Calculated properties

[DD-r2SCAN] wurtzite gallium(III) nitride (P63mc), fluorine interstitial defect adjacent to a phosphorus substitutional on nitrogen (F_i–P_N), spin-polarized, total moment 0 μB at charge state +3 and 1 μB at charge state +2, not the lowest-energy structure but a metastable one at charge state +2 (remark: it has rearranged away from the named sites; one charge is never the lowest (negative U); from an extrapolated curve; such values missed their lab check): reorganisation energy λ for q = +2, starting at the q = +3 equilibrium geometry = 1.00 eV, mean number of phonons emitted (Huang–Rhys factor) on relaxing in charge state +2 from the charge +3 geometry = 36
[r2SCAN] alpha-aluminium oxide (R-3c), vacant oxygen site adjacent to a gallium substitutional on aluminum (Va_O–Ga_Al), μ_tot(q = 0) = 0 μB, μ_tot(q = -1) = 1 μB (remark: such values missed their lab check): reorganisation energy λ for q = 0, starting at the q = -1 equilibrium geometry = 1.58 eV, mean number of phonons emitted (Huang–Rhys factor) on relaxing in charge state 0 from the charge -1 geometry = 35, effective phonon energy ħΩ in charge state 0, along the 0/-1 configuration coordinate = 37 meV, reorganisation energy λ for q = -1, starting at the q = 0 equilibrium geometry = 1.41 eV, mean number of phonons emitted (Huang–Rhys factor) on relaxing in charge state -1 from the charge 0 geometry = 32, effective phonon energy ħΩ in charge state -1, along the 0/-1 configuration coordinate = 36 meV
[HISS] diamond cubic silicon, copper interstitial defect adjacent to a substitutional zinc impurity (Cu_i–Zn_Si), μ_tot(q = 0) = 1 μB, μ_tot(q = -1) = 0 μB (remark: such values missed their lab check): reorganisation energy λ for q = 0, starting at the q = -1 equilibrium geometry = 0.14 eV, mean number of phonons emitted (Huang–Rhys factor) on relaxing in charge state 0 from the charge -1 geometry = 7.5, effective phonon energy ħΩ in charge state 0, along the 0/-1 configuration coordinate = 19 meV, reorganisation energy λ for q = -1, starting at the q = 0 equilibrium geometry = 0.17 eV, mean number of phonons emitted (Huang–Rhys factor) on relaxing in charge state -1 from the charge 0 geometry = 7.1, effective phonon energy ħΩ in charge state -1, along the 0/-1 configuration coordinate = 23 meV
[r2SCAN] HfO2 (Pca21), C on O's site, on the O site with 4 Hf neighbours at a mean 2.18 Å, net spin 1 μB at charge +3 and 0 μB at charge +2 (remark: it has rearranged away from the named sites; such values missed their lab check): reorganisation energy λ for q = +3, starting at the q = +2 equilibrium geometry = 1.15 eV, mean number of phonons emitted (Huang–Rhys factor) on relaxing in charge state +3 from the charge +2 geometry = 33, effective phonon energy ħΩ in charge state +3, along the +3/+2 configuration coordinate = 30 meV, reorganisation energy λ for q = +2, starting at the q = +3 equilibrium geometry = 1.11 eV, mean number of phonons emitted (Huang–Rhys factor) on relaxing in charge state +2 from the charge +3 geometry = 33, effective phonon energy ħΩ in charge state +2, along the +3/+2 configuration coordinate = 28 meV
[DD-r2SCAN] 4H-silicon carbide, oxygen interstitial defect adjacent to antisite silicon on the carbon sublattice (O_i–Si_C), at the k site of C, total magnetic moment 1 μ_B for q = +3 and 0 μ_B for q = +2 (remark: one charge is never the lowest (negative U); such values missed their lab check): reorganisation energy λ for q = +3, starting at the q = +2 equilibrium geometry = 0.50 eV, mean number of phonons emitted (Huang–Rhys factor) on relaxing in charge state +3 from the charge +2 geometry = 10, effective phonon energy ħΩ in charge state +3, along the +3/+2 configuration coordinate = 42 meV, reorganisation energy λ for q = +2, starting at the q = +3 equilibrium geometry = 0.56 eV, mean number of phonons emitted (Huang–Rhys factor) on relaxing in charge state +2 from the charge +3 geometry = 11, effective phonon energy ħΩ in charge state +2, along the +3/+2 configuration coordinate = 44 meV